PET-MAD-S 1.6 (machine-learned potential) gives Ga₅AsSb₄ [I4̄m2] a lowest optical phonon at the zone centre (negative if imaginary) of 49.49 cm⁻¹, a mean lattice thermal conductivity at 300 K of 22.41 W/(m K), a lattice thermal conductivity across the c axis at 300 K of 25.28 W/(m K) and a mean lattice thermal conductivity at 300 K with a single isotope of each element of 22.80 W/(m K).
PET-MAD-S 1.6 (machine-learned potential) predicts that SnGe₂Si₂ [Imm2] has a lowest optical phonon at the zone centre (negative if imaginary) of 53.25 cm⁻¹.
DFT-r2SCAN gives Mn2Co [P-3m1] (remark: doubtful) a lowest optical phonon at the zone centre (negative if imaginary) of 157.9 cm⁻¹.
MACE-MPA-0+D3(BJ) (machine-learned potential) gives Ba₂AsPS₆ [R3] (remark: doubtful) a lowest optical phonon at the zone centre (negative if imaginary) of -45.34 cm⁻¹.
PET-OMAD-S (machine-learned potential) predicts that TiZnAl [Immm] has a lowest optical phonon at the zone centre (negative if imaginary) of 86.71 cm⁻¹.
SevenNet-0 (machine-learned potential) predicts that kesterite MgCu₂SnSe₄ has a lowest optical phonon at the zone centre (negative if imaginary) of 47.25 cm⁻¹.
DFT (LDA) predicts that IrPTe [P2₁3] has a lowest optical phonon at the zone centre (negative if imaginary) of 112.0 cm⁻¹.
MACE-MPA-0 (machine-learned potential) gives LaScCu2O2Te2 [P4mm] a lowest optical phonon at the zone centre (negative if imaginary) of 30.77 cm⁻¹.
DFT-PBEsol gives ScGaN₂ [Pmc2₁] a lowest optical phonon at the zone centre (negative if imaginary) of 109.9 cm⁻¹, a mean lattice thermal conductivity at 300 K of 38.60 W/(m K) and a mean lattice thermal conductivity at 300 K with a single isotope of each element of 39.45 W/(m K).
DFT-PBEsol predicts that HfNbMo₃ [R3m] has a lowest optical phonon at the zone centre (negative if imaginary) of 157.1 cm⁻¹, a resistivity from phonons at 300 K (in the basal plane) of 9.724 μΩ cm, a resistivity from phonons at 300 K (along c) of 11.53 μΩ cm, an electron-phonon coupling constant λ of 0.352 and an electrons' mean free path at 300 K of 9.275 nm.
DFT-HSE06 predicts that Ba2Mg3Ge [R-3m] has a lowest optical phonon at the zone centre (negative if imaginary) of 46.18 cm⁻¹.
DFT-PBEsol gives Mg₃PBrI₂ [Pm] a lowest optical phonon at the zone centre (negative if imaginary) of 27.01 cm⁻¹, a mean electronic relative permittivity of 4.290 and a long-wavelength refractive index (mean over directions) of 2.071.
PET-OMAD-S (machine-learned potential) gives KMg₄SbBi₂ [P4/mmm] (+1.6% strain applied along the [001] axis) a lowest optical phonon at the zone centre (negative if imaginary) of 42.61 cm⁻¹.
DFT-r2SCAN gives BeAg₂GeS₄ [I4̄] (sheared by +2.25% between the [110] and [001] axes) a lowest optical phonon at the zone centre (negative if imaginary) of 36.67 cm⁻¹, a mean electronic relative permittivity of 6.456 and a long-wavelength refractive index (mean over directions) of 2.541.
DFT-PBEsol predicts that Cd₄SnGeO₈ [C2/m] (+1% biaxial strain parallel to (010)) has a lowest optical phonon at the zone centre (negative if imaginary) of 56.55 cm⁻¹.
r2SCAN+D3(BJ) gives Y₂S₂BrI [Pmm2] a lowest optical phonon at the zone centre (negative if imaginary) of 43.86 cm⁻¹.